Calculated properties

monoclinic KH3O2 (No. 14), potassium-site rubidium, 1 of 8 replaced by HSE06 (remark: doubtful: the cell isn't fully relaxed) → calculated widest gap near the Fermi level 6.036 eV, calculated gap between filled and empty levels 6.036 eV
tetragonal Pd8Cr (100) surface (No. 139), film 16.4 angstroms in thickness by r²SCAN (remark: not the ground state) → magnetic moment 0.25 μB per atom
orthorhombic Cd2KF5 (100) surface (No. 71), film 7.0 angstroms in thickness by HSE06 → calculated smallest direct gap 5.404 eV
K2NaGaAs2, (010) film, about 7 Å thick, with Rb for the outermost K by PBEsol+D3(BJ) → ionization energy 1.94 eV
brownmillerite dicalcium aluminate, calcium-site antimony, 1 of 8 replaced by r2SCAN+D3(BJ) → substitution energy 7.25 eV
monoclinic PtLi2Na2O4 (No. 8) by MACE-MPA-0 (machine-learned potential) (remark: doubtful: the cell and its end members may not have kept one structure) → energy of mixing from Li4PtO4 and Na4PtO4 in the I4/m structure 37.38 meV/atom
tetragonal Ag4Pd5Mg (110) surface (No. 123), film 6.7 angstroms in thickness by vdW-DF-C09 (remark: doubtful: the cells may differ in a second way, such as a distortion that only some of them made, so their differences needn't come from the stated change) → density of states within about 0.2 eV of the Fermi level 0.290 states/eV per atom
monoclinic Mo2Sc2C3 (001) surface (No. 12), film 5.2 angstroms in thickness by r²SCAN → work function 4.35 eV